Compound; Symmetry; System; Theory; Remark; Result
monoclinic HfO2; P2_1/c, no. 14; pair made of F substituting for O and S substituting for O, charge -1, on the O site with 3 Hf at 2.04 to 2.14 Å, atom: S with 4 Hf at 2.36 to 2.68 Å, 5 O at 2.56 to 2.99 Å and 1 F at 2.65 Å, part of the defect; r2SCAN; -; Bader charge of S (ground state) -1.24 e
gaseous SnCl3(OAc); -; name: (acetato)trichlorotin; binary-encounter-Bethe (BEB) theory on G0W0 levels//ωB97X-D3(BJ); not checked against measurements; electron energy at the peak of the ionization cross section 76 eV
aqueous Si-O scission with the H3PO4/H3O⁺ pair as the etchant (Si(OH)2F-OSi(OH)3 cluster for SiO2); -; extra explicit H2O: 3, etchant: 1 mol/L, preassociated, mechanism: associative; LC-ωPBE-D3(BJ)/SMD//B3LYP-D4; this method missed its lab check; "Gibbs energy barrier at 25 °C (largest rise from the reactants or any minimum reached first) 60.1 kJ/mol; log10 of the Eyring rate per bond in s⁻¹ (25 °C, 1 mol/L of preassociated etchant) 2.3"
HCOO adsorbed on Rh(211) precovered with 9.4 CO per nm²; -; 1.07 nm² cell; rev-vdW-DF2; -; "net Bader charge on the adsorbate -0.45 e; work function change on adsorption -0.27 eV; highest harmonic wavenumber of the adsorbate 2972 cm-1"
Al1 Ru1; Pm-3m, no. 221; interstitial O paired with Cu substituting for Ru, CsCl-type, 108 sites, 2.31 Å separation, no host atom shared as a neighbour, O surrounded by 2 Al and 1 Ru; RPBE on rescaled r2SCAN geometries; "not checked against measurements; the interaction reaches far, so further shells and periodic images may matter"; binding energy (positive if they attract) 0.135 eV
amorphous InGaO_x (In/Ga = 1/5); -; "O atom (bonded to 3 Ga; 3.62 Å from the defect) at interstitial H (charge +1; as a hydroxyl; nearest metals Ga at 2.3 Å, Ga at 2.6 Å, Ga at 2.8 Å, Ga at 2.8 Å and Ga at 2.8 Å)"; r2SCAN; "such values missed their lab check; a learned potential made the glass"; "quadrupole coupling C_Q of ¹⁷O 5.96 MHz; field-gradient asymmetry η 0.10"
gas-phase ligand-exchange reaction SiH(CH3)3 + GeH4 → SiH2(CH3)2 + GeH3CH3; -; -; transition-state theory with Eckart tunneling on PW6B95-D3(BJ)//ωB97X-D3(BJ); not checked against measurements; "log10 of the rate constant in cm³ molecule⁻¹ s⁻¹ (100 °C, high-pressure limit) -57.8; log10 of the rate constant in cm³ molecule⁻¹ s⁻¹ (200 °C, high-pressure limit) -48.4; log10 of the rate constant in cm³ molecule⁻¹ s⁻¹ (300 °C, high-pressure limit) -42.3; log10 of the rate constant in cm³ molecule⁻¹ s⁻¹ (400 °C, high-pressure limit) -37.9"
WZ Al0.86Sc0.14N(0001) between N-terminated WN(0001) plates with no voltage across them; -; thickness 8 cation layers, zigzag-chain ordering of the minority cation, WN in the NiAs structure strained to the film's in-plane lattice, single domain, abrupt interfaces; r2SCAN+rVV10; "the same calculation in HSE06 missed its lab check; an electrode reconstructed"; "electron barrier (interface that the polarization points away from) 3.02 eV; electron barrier (interface that the polarization points toward) 3.35 eV; hole barrier (interface that the polarization points away from) 0.90 eV; hole barrier (interface that the polarization points toward) 0.58 eV"
InGaZnO4 (R3m) with Sr on 6.25% of the Zn sites (7.7×10²⁰ cm⁻³); -; crystal with Ga and Zn in separate layers, periodic array of neutral dopants, at the undoped r2SCAN lattice, site symmetry m, no spin-orbit coupling; LAK on r2SCAN geometries; the same calculation in HSE06 missed its lab check; computed change in the band gap on doping (between the host-like band edges) 0.085 eV
monoclinic HfO2(001) film with TaN(001) top and bottom electrodes; -; "O atom (bonded to 1 Al at 1.81 Å and 2 Hf at 1.96 to 2.12 Å; bonded to the added Al; 2.0 Å into the monoclinic HfO2(001) from the electrode's outer plane) at Al on Ta's site (0.3 Å outside the electrode's outer plane) in a stack"; r2SCAN ΔSCF; "atoms' shifts narrowly missed their lab check; one small model of the interface; the stack has a lower, rebuilt form; includes a wider rearrangement of the stack; the shift's zero is unsure by a few tenths of an eV"; core-level O 1s binding-energy shift (relative to the mean line 3 to 5.5 Å from the metal in the monoclinic HfO2(001) without the defect) 0.45 eV
SiO2 (amorphous, F coverage 4.1 nm⁻²); -; "etch step (*O)SiF3 + HF(g) + HF(g) → *OH + HF(g) + SiF4(g) (HF breaking the last Si-O back bond, with a second HF as the proton's relay; once the site has reacted with 2 HF), Si center with bond distances of 1.56, 1.57 and 1.57 Å to F and 1.60 Å to O before reaction, 1.60 Å bond cleaved, 1.45 nm² simulation cell"; r2SCAN+rVV10; "one edge is a state of the slab's back; one patch of a glass that a learned potential made; one site of one small amorphous model; the surface is metastable, as it has a lower form"; "highest occupied level of the slab (before the step, relative to vacuum) -8.70 eV; lowest unoccupied level of the slab (before the step, relative to vacuum) -2.14 eV; highest occupied level of the slab (after the step, with any gaseous product gone, relative to vacuum) -8.48 eV"
reaction Co(EtCp)2* → Co(cyclo[C(CHCH3)CHCHCHCH])(EtCp)* + H* on Si-terminated CoSi2(111) precovered with 2.7 N(CH3)2 per nm²; -; surface cell area 1.49 nm²; r2SCAN+rVV10//rev-vdW-DF2; the same calculation in rev-vdW-DF2 missed its lab check on clean surfaces' barriers; "activation barrier from the adsorbed reactant 1.28 eV; energy of the transition state relative to the gas-phase reactant -0.19 eV; energy of the transition state less that on the clean surface, both relative to the gas 0.43 eV"
antiparallel bilayer CdI2 with AbC AcB stacking; -; stacking listed bottom to top, anions in uppercase; optB86b-vdW; "not checked against measurements; sensitive to the choice of valence shells"; interlayer spacing between the facing atomic planes 3.416 Å
overall reaction MoF6(g) + 14/3 SiH3Cl(g) -> MoSi2(s) + 7/6 SiCl4(g) + 3/2 SiF4(g) + 7 H2(g); -; -; rev-vdW-DF2; this method missed its lab check, putting depositions too far uphill; "electronic reaction energy -8.26 eV; reaction free energy with each gas at 1 bar (200 °C) -10.05 eV; reaction free energy with each gas at 1 bar (300 °C) -10.38 eV; reaction free energy with each gas at 1 bar (400 °C) -10.72 eV"
a-InGaZnO (In:Ga:Zn = 1:4:1); -; O atom (bonded to 1 In and 2 Ga at 1.84 to 2.08 Å) (the higher in coupling of 2 such), pristine, quenched model 6; LAK on r2SCAN geometries; "such values missed their lab check; a learned potential made the glass"; quadrupole coupling C_Q of ¹⁷O 6.10 MHz
dimerized Si0.5Ge0.5(100)-(2×1) with all dimer atoms singly capped by fluorine; -; etch step (*Ge)(*Si)(*SiF)GeF + HF(g) → (*Si)(*SiF)GeF2 + *GeH (HF breaking the Ge-Ge back bond), at the reacting Ge, whose initial neighbours F, Si, Si and Ge sit at 1.75, 2.40, 2.47 and 2.43 Å, with cleavage of the 2.43 Å bond, lateral cell area 1.22 nm²; r2SCAN+rVV10; "not checked against measurements; one random arrangement of the alloy"; "adsorption energy before reaction (negative if bound) -0.56 eV; reaction energy (from the separated reactants to the product) 0.19 eV"
gas-phase reaction Pt(CH3)2(cod) + SiHCl3 → Pt(SiCl3)(CH3)(cod) + CH4; -; cod: 1,5-cyclooctadiene; ωB97X-D3(BJ); -; "reaction entropy at 298 K and 1 bar -25.9 J/(mol K); zero-point contribution to the reaction enthalpy 1.5 kJ/mol"
amorphous In-Zn oxide (In:Zn = 1:2); -; "O atom (bonded to 2 In and 2 Zn; to 2 In and 3 Zn without the defect; 3.31 Å from the defect) at an O vacancy with one H 2.4 Å away (charge -1; as H on metal; the missing O was bonded to 2 In and 2 Zn; the metals nearest to the vacant site are In at 1.8 Å, Zn at 2.2 Å, In at 2.4 Å, Zn at 2.4 Å and Zn at 3.5 Å)"; HSE06 on r2SCAN geometries; "such values missed their lab check; a learned potential made the glass; it may ionize in a larger cell; metals trap two of the electrons, and in HSE06 such forms are almost never as stable as charge +1"; quadrupole coupling C_Q of ¹⁷O 3.15 MHz
surface reaction AlCl3* → AlCl2* + Cl* on aluminum-terminated Al3Ta(110) precovered with 8.6 CH3O/nm²; -; surface cell area 1.4 nm²; rev-vdW-DF2; "the saddle has no imaginary mode on a rigid slab; the surface itself rearranges; counts from the reactant's rearranged layer; the top may be too high, as its layer is in a higher form than the reactant's"; "Al-Cl distance in the transition state (breaking bond) 3.00 Å; net Bader charge on the adsorbate in the transition state -0.92 e; zero-point correction to the forward barrier 0.01 eV"
Al0.25Ga0.75N capped with Si3N4 on its polar surfaces; -; "Si atom (bonded to 4 N at 1.64 to 1.81 Å; 1.6 Å from the defect's centre; 4.3 Å into the amorphous Si3N4 from the interface at the N face (000-1) of Al0.25Ga0.75N) at an N dangling bond (backed by two Si) (charge -1; 3.5 Å into the amorphous Si3N4 from the interface at the N face (000-1) of Al0.25Ga0.75N) in a stack"; HSE06 ΔSCF; "atoms' shifts narrowly missed their lab check; one small model of the interface; the frozen core made Si's shifts 12% too large in test molecules"; core-level Si 2p binding-energy shift (relative to the mean line inside the amorphous Si3N4 without the defect) -1.05 eV
hydroxylated (0001) surface of α-Al2O3 with a bridging OH density of 15.3 nm⁻²; -; "reaction (O)2Al(OiPr)* + H2O → (O)2Al(OH)* + iPrOH (co-reactant's ligand exchange; following O-H* + AlMe2(OiPr) → O-AlMe(OiPr)* + CH4 and then O-H* + O-AlMe(OiPr)* → (O)2Al(OiPr)* + CH4; the grafted Al is bonded to two O and one OH of the surface), 1.37 nm² surface cell"; transition-state theory on r2SCAN+rVV10; "this method missed its lab check on barriers; the products lie above the transition state"; "log10 of the rate constant of crossing the barrier in s⁻¹ (from the adsorbed state, 300 °C) 6.3; log10 of the rate constant of crossing the barrier in s⁻¹ (from the adsorbed state, 400 °C) 7.2"
Al(CH3)3 adsorbed on Mo(321) precovered with 7.2 Cl per nm²; -; 1.11 nm² cell; rev-vdW-DF2; an adsorbed state may be short-lived; "shortest bond from adsorbate Al to surface Mo 2.85 Å; shortest bond from adsorbate C to surface Mo 2.37 Å; shortest bond from adsorbate H to surface Mo 2.12 Å; longest Al-C bond length within the adsorbate 2.10 Å"
an extra Ni atom in amorphous La2Si2O7; -; charge -1, Fermi level at mid-gap, mean over cells' lowest sites; r2SCAN+rVV10 on r2SCAN geometries; "not checked against measurements; a learned potential made the glass"; "solution energy (against bulk Ni) 3.30 eV; solution energy (against a free Ni atom) -1.55 eV"
amorphous InZnO_x (In/Zn = 2/1); -; "O atom (neighbours Zn at 1.96 Å (which has 4 O), Zn at 2.01 Å (4 O), Zn at 2.09 Å (3 O), In at 2.11 Å (5 O); 2.73 Å from the defect) at an O vacancy holding one H (charge -1; as H on metal; the missing O was bonded to 2 In and 2 Zn; nearest metals Zn at 1.8 Å, In at 1.8 Å, Zn at 2.3 Å, In at 2.3 Å and Zn at 3.3 Å)"; HSE06 ΔSCF on r2SCAN geometries; "not checked against measurements; a learned potential made the glass; the structure isn't a minimum in HSE06; it may ionize in a larger cell; metals trap two of the electrons, and in HSE06 such forms are almost never as stable as charge +1; without the cell's charged background, about 0.2 eV higher per unit of positive charge"; core-level O 1s binding-energy shift (relative to its element's mean in the defect-free film) 0.02 eV
m-ZrO2; -; pair made of Ti substituting for Zr and a native O interstitial, charge -1, spin 1/2, about C1 symmetry, nucleus: Zr with 8 O at 2.07 to 2.36 Å, 2.2 Å from the atom with the most spin; r2SCAN on HSE06 geometries; "this charge is never the stable one; the isotropic part lacks core polarization; in a test radical the isotropic part was over 25% off the all-electron value"; axial ⁹¹Zr hyperfine coupling b (A∥ = a + 2b) 0.52 MHz
Ru in place of one Si atom 2.1 Å below the Sc-terminated ScSi(010) surface; -; axes c < a < b; BEEF-vdW on rescaled rev-vdW-DF2 geometries; "the same calculation in rev-vdW-DF2 missed its lab check on pure metals; run without spin, though it may be magnetic"; substitution energy (Ru taken from solid Ru, Si returned to solid Si) 1.12 eV
amorphous-phase Hf2Si2O5N2; -; reaction Si-N + HBr → Si-Br + H-N of one molecule with one Si-N bond, at one 1.78 Å bond picked for a low product and as typical, with the attacked Si bonded to 3 O and 1 N, and the leaving N to 3 Si at angles of 116° and 120° to the bond; r2SCAN+rVV10; "a learned potential made the glass; the molecule falls apart with next to no barrier"; zero-point correction to the reaction energy (from the free gas and the empty glass) 0.19 eV
initially bare cubic TaN(100), then modified (added F: 1.3 per nm²); -; recoil ejection of F from the surface, kick along the outward normal to the F atom, which has 1 F-Ta bond to the surface and is outermost, 0.77 nm² cell at 0 K; r2SCAN molecular dynamics; not checked against measurements; outward kinetic energy left to the F once it has escaped (estimated after a recoil of 8.97 eV) 2.83 eV
clean Si(001)-2×1, strained by −3.0% in its plane; -; neutral S atom on Si's site, 2.22 nm² cell; r2SCAN+rVV10; includes a rearrangement of the surface; mean length of the S atom's bonds to the host (in the fourth atomic layer (under a dimer row)) 2.18 Å
amorphous TiB2 with one added W atom; -; geometry-optimized from the largest cavities, site average; RPBE on r2SCAN geometries; "the same calculation in r2SCAN missed its lab check; a learned potential made the glass; the glass settled further at some sites; single hops understate the barrier to diffusion"; barrier of the easiest single hop 2.39 eV
β-Ga2O3; C2/m, no. 12; Bi substituting for Ga, octahedral Ga position, charge q = 0, defect density 1e20 cm⁻³, BTE-RTA at 300 K; HSE06 (partly with r2SCAN force constants) + T-matrix and Boltzmann transport; the same calculation in r2SCAN missed its lab check; "phonon frequency (below which 50% of the heat is carried) 2.3 THz; phonon mean free path (below which 50% of the heat is carried) 31 nm"
gaseous WCl2(OH); -; name: dichloro(hydroxo)tungsten; binary-encounter-Bethe (BEB) theory on G0W0 levels//ωB97X-D3(BJ); not checked against measurements; "total electron-impact ionization cross section at 10 eV 0.313 Å²; total electron-impact ionization cross section at 12 eV 0.782 Å²; total electron-impact ionization cross section at 15 eV 2.70 Å²; total electron-impact ionization cross section at 20 eV 6.12 Å²; total electron-impact ionization cross section at 30 eV 10.5 Å²; total electron-impact ionization cross section at 50 eV 13.8 Å²"